DFT results

When the gallium–iodine neutral-atom pair in isolation (lowest state identified, atoms colliding head-on, vs. initial relative kinetic energy) is calculated with scalar-relativistic r2SCAN (remark: not checked against measurements), the distance of closest approach (at 1 eV) is 1.890 Å, the distance of closest approach (at 3 eV) is 1.813 Å, the distance of closest approach (at 10 eV) is 1.643 Å, the distance of closest approach (at 30 eV) is 1.414 Å, the distance of closest approach (at 100 eV) is 1.131 Å and the distance of closest approach (at 300 eV) is 0.894 Å.
When an isolated pair of neutral P and Ta atoms (lowest electronic state found, head-on collision, by centre-of-mass energy) is calculated with scalar-relativistic ωB97M-V (remark: not checked against measurements), the distance of closest approach (at 1000 eV) is 0.569 Å and the distance of closest approach (at 3000 eV) is 0.4003 Å.